{"formula": "ordered Ba₂Si₀.₅Ge₀.₅", "sg": "R3̄m", "xc": "DFT (r2SCAN)", "theoretical band gap [eV]": 0.2}